Calculated properties

Task: estimate the r2SCAN meta-GGA result for substitutional P on the C site (P$_{\mathrm{C}}$) (site 2 of 2) in Si$_{7}$C in Cm (1 in 4).
Answer: length of lattice vector a 13.69 Å, lattice parameter b 3.734 Å, c 12.64 Å, average distance from the dopant site to its 4 nearest neighbors 2.373 Å and relative change in mean atomic volume 3.507 %

Task: estimate the r2SCAN meta-GGA result for Nb$_{4}$Mo$_{3}$Ru$_{2}$ in P$\bar{3}$m1.
Answer: length of lattice vector a 4.499 Å, c 8.305 Å, crystallographic density D$_{x}$ 9.829 g/cc, nearest-neighbor distance averaged over all atoms 2.743 Å and smallest interatomic separation 2.740 Å

Task: estimate the r2SCAN meta-GGA result for B substituting for C in Zr3CN2 in P-6m2 (1 in 6).
Answer: length of lattice vector a 3.230 Å, c 16.60 Å, average distance from the dopant site to its 6 nearest neighbors 2.354 Å and relative change in mean atomic volume 0.635 %

Q: What does r2SCAN meta-GGA give for substitutional Br on the Se site (Br$_{\mathrm{Se}}$) (next to 2 Cd and 2 Zn) in CdZn$_{3}$Se$_{4}$ in Amm2 (1 in 16)?
A: The length of lattice vector a is 4.099 Å, the lattice parameter b is 8.261 Å, the c is 11.67 Å, the average distance from the dopant site to its 4 nearest neighbors is 2.752 Å and the relative change in mean atomic volume is 2.087 %.

Task: estimate the r2SCAN meta-GGA result for MgAl$_{2}$O$_{4}$ in I4$_{1}$/amd.
Answer: length of lattice vector a 5.712 Å and c 8.077 Å

Task: estimate the r2SCAN meta-GGA result for In$_{3}$GaAs$_{4}$ in Pmm2.
Answer: length of lattice vector a 4.234 Å, lattice parameter b 8.483 Å and c 6.006 Å

Task: estimate the r2SCAN meta-GGA result for substitutional Pt on the Cu site (Pt$_{\mathrm{Cu}}$) in CaCu$_{2}$Si in P6$_{3}$/mmc (1 in 16).
Answer: length of lattice vector a 4.079 Å, c 9.926 Å, average distance from the dopant site to its 6 nearest neighbors 2.514 Å and relative change in mean atomic volume 0.860 %

Q: What does r2SCAN meta-GGA give for Cr3Si-type Mo$_{3}$Al?
A: The length of lattice vector a is 4.951 Å.
Experiment gives it a = 4.95 Å (A15).

Q: What does r2SCAN meta-GGA give for Y$_{2}$Ni$_{4}$Ga$_{3}$Si in P$\bar{4}$m2?
A: The length of lattice vector a is 3.990 Å and the c is 9.837 Å.

Task: estimate the r2SCAN meta-GGA result for substitutional Cd on the Si site (Cd$_{\mathrm{Si}}$) in Ta$_{2}$Si in I4/mcm (1 in 8).
Answer: length of lattice vector a 6.213 Å, c 5.084 Å, average distance from the dopant site to its 10 nearest neighbors 2.702 Å and relative change in mean atomic volume 2.149 %

Q: What does r²SCAN+D3(BJ) give for Ge$_{2}$SSe$_{3}$ in Cm?
A: The length of lattice vector a is 11.03 Å, the lattice parameter b is 6.060 Å and the c is 6.150 Å.

Task: estimate the r2SCAN meta-GGA result for Sr$_{2}$Pt$_{4}$Zn$_{3}$Ga in P$\bar{4}$m2.
Answer: length of lattice vector a 4.294 Å and c 10.54 Å

Q: What does r2SCAN meta-GGA give for substitutional In on the Mg site (In$_{\mathrm{Mg}}$) in MgMoRh$_{2}$ in P4/mmm (1 in 8)?
A: The length of lattice vector a is 2.861 Å, the c is 7.227 Å, the average distance from the dopant site to its 12 nearest neighbors is 2.792 Å and the relative change in mean atomic volume is 0.789 %.

Q: What does r2SCAN meta-GGA give for HfPd5In4 in P4/mmm?
A: The length of lattice vector a is 3.329 Å and the c is 15.99 Å.

Q: What does r2SCAN meta-GGA give for Sr$_{3}$Sn$_{4}$Sb in I4/mcm?
A: The length of lattice vector a is 8.966 Å and the c is 12.82 Å.

Q: What does HSE06 hybrid DFT give for LaNiO$_{6}$I in P312?
A: The length of lattice vector a is 5.197 Å, the c is 5.156 Å, the crystallographic density D$_{x}$ is 5.789 g/cc, the nearest-neighbor distance averaged over all atoms is 1.956 Å and the smallest interatomic separation is 1.872 Å.

Task: estimate the r2SCAN meta-GGA result for Ta substituting for Zr (site 1 of 2) in HfZrMoN3 in P-6m2 (1 in 8).
Answer: length of lattice vector a 3.036 Å, c 16.71 Å, average distance from the dopant site to its 6 nearest neighbors 2.212 Å and relative change in mean atomic volume -0.585 %

Task: estimate the r2SCAN meta-GGA result for Hf$_{3}$Au$_{2}$Al in Fd$\bar{3}$m.
Answer: length of lattice vector a 12.24 Å
Experiment gives it a = 12.09 Å (Ti2Ni type, alloy almost single phase, X-ray powder diffraction).

Task: estimate the DFT (PBEsol) result for Y$_{4}$Zn$_{3}$Sn in R$\bar{3}$m.
Answer: length of lattice vector a 5.038 Å and c 24.90 Å

Q: What does r2SCAN meta-GGA give for YGeS in P4/nmm?
A: The length of lattice vector a is 3.771 Å, the c is 8.830 Å, the crystallographic density D$_{x}$ is 5.121 g/cc, the nearest-neighbor distance averaged over all atoms is 2.729 Å and the smallest interatomic separation is 2.666 Å.

Q: What does r2SCAN meta-GGA give for Mg$_{2}$B in P$\bar{3}$m1?
A: The length of lattice vector a is 3.138 Å, the c is 11.08 Å, the crystallographic density D$_{x}$ is 2.087 g/cc, the nearest-neighbor distance averaged over all atoms is 2.462 Å and the mean nearest-neighbour (NN) distance of boron for a coordination number of 3 is 1.812 Å.

Task: estimate the r2SCAN meta-GGA result for substitutional O on the N site (O$_{\mathrm{N}}$) (next to 4 Al and 2 Ga) in Ga$_{2}$Al$_{5}$N$_{7}$ in C2/m (1 in 21).
Answer: length of lattice vector a 9.202 Å, lattice parameter b 4.088 Å, c 6.532 Å, average distance from the dopant site to its 6 nearest neighbors 2.130 Å and relative change in mean atomic volume 1.393 %

Task: estimate the r2SCAN meta-GGA result for MgNi3 in C2/m.
Answer: length of lattice vector a 8.192 Å, lattice parameter b 4.730 Å and c 8.260 Å

Task: estimate the r2SCAN meta-GGA result for Fe$_{4}$Rh$_{5}$Zn in P4/mmm.
Answer: length of lattice vector a 2.995 Å, c 14.93 Å, crystallographic density D$_{x}$ 9.965 g/cc, nearest-neighbor distance averaged over all atoms 2.573 Å and smallest interatomic separation 2.546 Å